First-principles data

formula, symmetry, system, method, remark, result
barite-type barium chromate(VI), -, "point defect W_Cr, 1/8 substitution", HSE, -, "unit-cell parameter a 9.066 Å; cell parameter along the b axis 5.684 Å; length of lattice vector c 7.393 Å; ⟨d_NN⟩ (dopant site, 4-fold coordination) 1.768 Å; relative change in volume per atom 1.734 %"
NbMo2Se4Te2, Cm, "sheet, 1 layer", N12, doubtful: it includes the strain energy of another functional's geometry, formation energy from the elements -0.65 eV atom⁻¹
Mo₂W₂TaSi₁₀, I4/mmm, "point defect Sb_Si (next to 1 Mo, 5 Si and 4 W), 5% Sb substitution", r²SCAN, -, density of states N(E) averaged over approximately E_F ± 0.4 eV 0.157 states/eV per atom
NbScSi, P4/nmm, "point defect V_Nb⁰, supercell of 24 atoms", BEEF-vdW, "doubtful: the average over energy may be far from the value at the Fermi level itself, and can even change the other way", density of states N(E) averaged over approximately E_F ± 0.4 eV 0.811 states/eV per atom
AlCu₆La₂, P3̄m1, -, PET-OMat-S (machine-learned potential), -, formation energy from the elements -0.19 eV atom⁻¹
Ni₄YbAs₂(001) slab, P4₂/mnm, 9.2 Å thick layer, GGA-PBEsol, -, work function Φ 4.28 eV
Zn₃Cu₂Au₄(010) slab, C2/m, 7.6 Å thick layer, PET-MAD-S 1.6 (machine-learned potential), -, surface energy per unit area 1.22 J/m^2
AlNiPt₂Co₂(110) slab, P4mm, 5.7 Å thick layer, GGA-PBEsol, -, density of states N(E) averaged over approximately E_F ± 0.2 eV 1.296 states/eV per atom; spin polarization P close to the Fermi level -54.07 %; largest local magnetic moment (spin contribution) 2.081 μ_B
VCsP₂S₇, C2, "point defect Vac_S⁰ (site 4 of 4), supercell of 33 atoms", GW (G₀W₀@r2SCAN), -, computed largest gap near E_F 1.742 eV; computed electronic gap between occupied and empty levels 1.742 eV
Cd₂Re₅MnGe₄, Cmmm, -, GGA-PBEsol, not the ground state; doubtful: the cell and its end members may not have kept one structure, alloy formation enthalpy from the P6/mmm parent compounds Mn₃CdGe₂ and Re₃CdGe₂ -7.673 meV per atom
tetragonal bismuth(III) oxychloride, P4/nmm, "point defect V_Cl⁰, supercell size: 24 atoms, reference: pure elements", rev-vdW-DF2, -, formation energy E_f 3.51 eV
Cu₂Y₂Te, P6̄m2, "point defect Co_Cu (site 2 of 2), 1/12 substitution", PET-OMat-S (machine-learned potential), -, substitution energy 0.07 eV